Q: What does r²SCAN, with a whole hole give for cubic Gd3AlO (Pm-3m, no. 221) (remark: may be 1 to 2 eV off in a magnet with no gap)?
A: The O K-edge first-peak energy with a full core hole is 531.83 eV, the first-inflection energy of the oxygen K absorption edge with a full 1s core hole is 531.2 eV and the energy of the strongest O K-edge peak (full core hole) is 536.0 eV.

Q: What does r²SCAN, with a whole hole give for cubic Cu6CoO8Cl (Fm-3m, no. 225) (remark: may be 1 to 2 eV off in a magnet with no gap)?
A: The O K-edge first-peak energy with a full core hole is 529.61 eV, the first-inflection energy of the oxygen K absorption edge with a full 1s core hole is 528.9 eV and the energy of the strongest O K-edge peak (full core hole) is 536.1 eV.